At the transition-state theory on rev-vdW-DF2//r2SCAN+rVV10 level, the etch step (*Ge)GeBr3 + HCl(g) → *GeH + GeBr3Cl(g) (HCl breaking the last Ge-Ge back bond) on Ge(111) surface with each topmost Ge atom bonded to one H atom (A_cell = 1.25 nm²) (remark: r2SCAN+rVV10 missed its lab check on barriers; a barrierless path may exist) shows a log10 of the rate of crossing the barrier in s⁻¹ (from the gas at 1 Torr, per free site, 25 °C) of -28.2, a log10 of the rate of crossing the barrier in s⁻¹ (from the gas at 1 Torr, per free site, 250 °C) of -14.8, a log10 of the rate of crossing the barrier in s⁻¹ (from the gas at 1 Torr, per free site, 600 °C) of -7.6, a log10 of the rate constant of crossing the barrier in s⁻¹ (from the adsorbed state, 25 °C) of -22.9 and a log10 of the rate constant of crossing the barrier in s⁻¹ (from the adsorbed state, 250 °C) of -8.1.

According to transition-state theory on HSE06-D3(BJ)//r2SCAN+rVV10 with a CCSD(T) cluster correction, the etch step (*N)SiF3 + H(g) → *N• + SiHF3(g) (H• breaking the last Si-N back bond, from the Si side; once the site has reacted with 2 HF) on β-Si3N4(0001) with 6.0 F and 6.0 NH per nm² (1.50 nm² cell) (remark: this method missed its lab check on barriers; a lower path may exist; semilocal DFT tends to lower or remove radicals' barriers) has a log10 of the rate of crossing the barrier in s⁻¹ (from the gas at 1 Torr, per free site, 25 °C) of -16.5, a log10 of the rate of crossing the barrier in s⁻¹ (from the gas at 1 Torr, per free site, 250 °C) of -7.4 and a log10 of the rate of crossing the barrier in s⁻¹ (from the gas at 1 Torr, per free site, 600 °C) of -2.6.

According to transition-state theory on HSE06-D3(BJ)//r2SCAN+rVV10, the etch step (*Si)2(*SiH)Si(NH2) + HCl(g) → (*Si)2SiCl(NH2) + *SiH2 (HCl breaking the Si-Si dimer bond) on H-Si(100) surface (2×1, 1 H on each dimer atom) (A_cell = 1.18 nm²) (remark: r2SCAN+rVV10 missed its lab check on barriers; a higher saddle may lie on the way) has a log10 of the rate of crossing the barrier in s⁻¹ (from the gas at 1 Torr, per free site, 25 °C) of -11.7, a log10 of the rate of crossing the barrier in s⁻¹ (from the gas at 1 Torr, per free site, 250 °C) of -5.6 and a log10 of the rate of crossing the barrier in s⁻¹ (from the gas at 1 Torr, per free site, 600 °C) of -2.2.

According to transition-state theory on r2SCAN+rVV10, the ligand transfer F* + B(CH3)3 → CH3* + BF(CH3)2, which hands CH3 to a top Hf atom (originally bonded to 5 F and 1 O) on amorphous HfO2 with 6.7×10¹⁴ F atoms/cm² (1.19 nm² slab cell) (remark: this method missed its lab check on barriers; a lower path may exist; one patch of a glass that a learned potential made; the products lie above the transition state; the surface is metastable, as it has a lower form) has a log10 of the rate of crossing the barrier in s⁻¹ (from the gas at 1 Torr, per free site, 150 °C) of -4.8, a log10 of the rate of crossing the barrier in s⁻¹ (from the gas at 1 Torr, per free site, 250 °C) of -3.9, a log10 of the rate of crossing the barrier in s⁻¹ (from the gas at 1 Torr, per free site, 350 °C) of -3.3, a log10 of the rate constant of crossing the barrier in s⁻¹ (from the adsorbed state, 150 °C) of 1.4, a log10 of the rate constant of crossing the barrier in s⁻¹ (from the adsorbed state, 250 °C) of 3.7 and a log10 of the rate constant of crossing the barrier in s⁻¹ (from the adsorbed state, 350 °C) of 5.2.

According to transition-state theory on rev-vdW-DF2//r2SCAN+rVV10, the etch step (*O)3SiF + Cl(g) → (*O)2SiClF + *O• (Cl• breaking the Si-O back bond, from the Si side) on amorphous SiO2 with 4.1×10¹⁴ F atoms/cm² (initial bond lengths at one Si site: Si–F 1.56 Å, Si–O 1.61, 1.62, 1.63 Å, cell area 1.45 nm²) (remark: r2SCAN+rVV10 missed its lab check on barriers; one patch of a glass that a learned potential made; one site of one small amorphous model; semilocal DFT tends to lower or remove radicals' barriers; the surface is metastable, as it has a lower form; without the halogen atom's spin-orbit coupling) has a log10 of the rate of crossing the barrier in s⁻¹ (from the gas at 1 Torr, per free site, 25 °C) of -7.1, a log10 of the rate of crossing the barrier in s⁻¹ (from the gas at 1 Torr, per free site, 250 °C) of -2.4 and a log10 of the rate of crossing the barrier in s⁻¹ (from the gas at 1 Torr, per free site, 600 °C) of 0.2.

At the transition-state theory on r2SCAN+rVV10 level, the reaction Si2H6(g) → SiH3* + SiH3* (dissociative adsorption; SiH3 goes to the Ga atom and SiH3 to the As atom) at the two atoms of one dimer (bare Ga and bare As) on clean GaAs(001) with α-type c(4×4) reconstruction (middle dimer in its block, cell area 1.28 nm²) (remark: this method missed its lab check on barriers) shows a log10 of the rate of crossing the barrier in s⁻¹ (from the gas at 1 Torr, per free site, 400 °C) of -3.5, a log10 of the rate of crossing the barrier in s⁻¹ (from the gas at 1 Torr, per free site, 550 °C) of -2.4, a log10 of the rate of crossing the barrier in s⁻¹ (from the gas at 1 Torr, per free site, 700 °C) of -1.7, a log10 of the rate constant of crossing the barrier in s⁻¹ (from the adsorbed state, 400 °C) of 3.7, a log10 of the rate constant of crossing the barrier in s⁻¹ (from the adsorbed state, 550 °C) of 5.4 and a log10 of the rate constant of crossing the barrier in s⁻¹ (from the adsorbed state, 700 °C) of 6.5.

At the transition-state theory on HSE06-D3(BJ)//r2SCAN+rVV10 level, the etch step CHF3(g) → CF2 (near the surface, with no covalent bond to it) + F (on 1 C) + H (on 1 C) (CHF3 breaking its C-F bond) on symmetric-dimer (2×1) reconstruction of bare diamond(100) (A_cell = 1.01 nm²) (remark: not checked against measurements; other bonds change too; r2SCAN+rVV10's magnetism here may be an artefact) shows a log10 of the rate of crossing the barrier in s⁻¹ (from the gas at 1 Torr, per free site, 25 °C) of -25.4, a log10 of the rate of crossing the barrier in s⁻¹ (from the gas at 1 Torr, per free site, 250 °C) of -13.7, a log10 of the rate of crossing the barrier in s⁻¹ (from the gas at 1 Torr, per free site, 600 °C) of -7.3, a log10 of the rate constant of crossing the barrier in s⁻¹ (from the adsorbed state, 25 °C) of -17.3 and a log10 of the rate constant of crossing the barrier in s⁻¹ (from the adsorbed state, 250 °C) of -4.8.

According to transition-state theory on ωB97M-V//r2SCAN+rVV10, the reaction AsH3(g) + H* → AsH2* + H2(g) (exchange with a surface group; the two bonds swap partners) at a surface Sn atom next to Ge on H-passivated Ge(001)-(2×1) (in-plane supercell area 2.56 nm²) (remark: not checked against measurements) has a log10 of the rate of crossing the barrier in s⁻¹ (from the gas at 1 Torr, per free site, 300 °C) of -12.6, a log10 of the rate of crossing the barrier in s⁻¹ (from the gas at 1 Torr, per free site, 400 °C) of -10.3, a log10 of the rate of crossing the barrier in s⁻¹ (from the gas at 1 Torr, per free site, 500 °C) of -8.6, a log10 of the rate constant of crossing the barrier in s⁻¹ (from the adsorbed state, 300 °C) of -4.8, a log10 of the rate constant of crossing the barrier in s⁻¹ (from the adsorbed state, 400 °C) of -2.3 and a log10 of the rate constant of crossing the barrier in s⁻¹ (from the adsorbed state, 500 °C) of -0.4.

According to transition-state theory on r2SCAN+rVV10, the reaction H2(g) + C2H5* → H* + C2H6(g) (exchange with a surface group; the molecule's H atom bonds to the surface group's C atom, and the rest of the molecule stays on the surface) at a surface Al atom on otherwise bare AlN(10-10) (H adsorbed on a neighbouring N atom, 1.23 nm² slab cell) (remark: not checked against measurements) has a log10 of the rate of crossing the barrier in s⁻¹ (from the gas at 1 Torr, per free site, 1100 °C) of 1.2, a log10 of the rate of crossing the barrier in s⁻¹ (from the gas at 1 Torr, per free site, 1350 °C) of 1.6 and a log10 of the rate of crossing the barrier in s⁻¹ (from the gas at 1 Torr, per free site, 1600 °C) of 1.9.

According to transition-state theory on RPBE//r2SCAN+rVV10, the etch step *AlF2 + HCl(g) → *AlF2-Cl + H (on 1 O) (HCl splitting its H-Cl bond) on fluorinated α-Al2O3(0001) with 5.1 terminal and 5.1 bridging F per nm² (A_cell = 1.37 nm²) (remark: not checked against measurements) has a log10 of the rate of crossing the barrier in s⁻¹ (from the gas at 1 Torr, per free site, 25 °C) of -12.5, a log10 of the rate of crossing the barrier in s⁻¹ (from the gas at 1 Torr, per free site, 250 °C) of -6.1 and a log10 of the rate of crossing the barrier in s⁻¹ (from the gas at 1 Torr, per free site, 600 °C) of -2.6.

According to transition-state theory on RPBE//r2SCAN+rVV10, the etch step CCl4(g) → CCl3 (near the surface, with no covalent bond to it) + Cl (on 1 In) (CCl4 breaking its C-Cl bond) on bare (110) facet of InP (1.47 nm² slab cell) (remark: not checked against measurements) has a log10 of the rate of crossing the barrier in s⁻¹ (from the gas at 1 Torr, per free site, 25 °C) of -14.1, a log10 of the rate of crossing the barrier in s⁻¹ (from the gas at 1 Torr, per free site, 250 °C) of -7.0 and a log10 of the rate of crossing the barrier in s⁻¹ (from the gas at 1 Torr, per free site, 600 °C) of -3.0.

According to transition-state theory on rev-vdW-DF2//r2SCAN+rVV10, the etch step PF3(g) → F (on 1 In) + PF2 (on 1 As) (PF3 breaking its P-F bond) on unpassivated InAs(110) surface (A_cell = 1.57 nm²) (remark: not checked against measurements; the saddle may be that of another motion) has a log10 of the rate of crossing the barrier in s⁻¹ (from the gas at 1 Torr, per free site, 25 °C) of -3.7, a log10 of the rate of crossing the barrier in s⁻¹ (from the gas at 1 Torr, per free site, 250 °C) of -1.5, a log10 of the rate of crossing the barrier in s⁻¹ (from the gas at 1 Torr, per free site, 600 °C) of -0.2, a log10 of the rate constant of crossing the barrier in s⁻¹ (from the adsorbed state, 25 °C) of 2.9, a log10 of the rate constant of crossing the barrier in s⁻¹ (from the adsorbed state, 250 °C) of 6.8 and a log10 of the rate constant of crossing the barrier in s⁻¹ (from the adsorbed state, 600 °C) of 8.9.

At the transition-state theory on RPBE//r2SCAN+rVV10 level, the reaction C2H4(g) → C2H4* (addition to dangling bonds; one C atom bonds to each site) at two top atoms that face each other across a trough (bare Ge and bare Ge) on otherwise hydrogen-terminated Si(110) surface (in-plane supercell area 1.25 nm²) (remark: r2SCAN+rVV10 missed its lab check on barriers) shows a log10 of the rate of crossing the barrier in s⁻¹ (from the gas at 1 Torr, per free site, 400 °C) of -0.4, a log10 of the rate of crossing the barrier in s⁻¹ (from the gas at 1 Torr, per free site, 600 °C) of 0.2, a log10 of the rate of crossing the barrier in s⁻¹ (from the gas at 1 Torr, per free site, 800 °C) of 0.6 and a log10 of the rate of crossing the barrier in s⁻¹ (from the gas at 1 Torr, per free site, 1000 °C) of 0.9.

At the transition-state theory on r2SCAN+rVV10 level, the reaction O-SnCl3* + H2O → O-SnCl2(OH)* + HCl (co-reactant's ligand exchange; following O-H* + SnCl4 → O-SnCl3* + HCl; the grafted Sn is bonded to one O and one OH of the surface) on hydroxylated rutile SnO2(110) with 4.7 terminal OH and 4.7 bridging OH per nm² (in-plane supercell area 1.29 nm²) (remark: this method missed its lab check on barriers; sensitive to the slab's thickness; the products lie above the transition state) shows a log10 of the rate of crossing the barrier in s⁻¹ (from the gas at 1 Torr, per free site, 100 °C) of -1.4, a log10 of the rate of crossing the barrier in s⁻¹ (from the gas at 1 Torr, per free site, 200 °C) of -0.7, a log10 of the rate of crossing the barrier in s⁻¹ (from the gas at 1 Torr, per free site, 300 °C) of -0.3, a log10 of the rate of crossing the barrier in s⁻¹ (from the gas at 1 Torr, per free site, 400 °C) of 0.0, a log10 of the rate constant of crossing the barrier in s⁻¹ (from the adsorbed state, 100 °C) of 0.3 and a log10 of the rate constant of crossing the barrier in s⁻¹ (from the adsorbed state, 200 °C) of 3.0.

According to transition-state theory on HSE06-D3(BJ)//r2SCAN+rVV10, the etch step CHF3(g) → CHF2 (on 1 S) + F (on 1 Zn) (CHF3 breaking its C-F bond) on bare zinc-blende ZnS(110) (1.22 nm² cell) (remark: not checked against measurements) has a log10 of the rate of crossing the barrier in s⁻¹ (from the gas at 1 Torr, per free site, 25 °C) of -25.6, a log10 of the rate of crossing the barrier in s⁻¹ (from the gas at 1 Torr, per free site, 250 °C) of -13.8, a log10 of the rate of crossing the barrier in s⁻¹ (from the gas at 1 Torr, per free site, 600 °C) of -7.4, a log10 of the rate constant of crossing the barrier in s⁻¹ (from the adsorbed state, 25 °C) of -19.5, a log10 of the rate constant of crossing the barrier in s⁻¹ (from the adsorbed state, 250 °C) of -6.1 and a log10 of the rate constant of crossing the barrier in s⁻¹ (from the adsorbed state, 600 °C) of 1.1.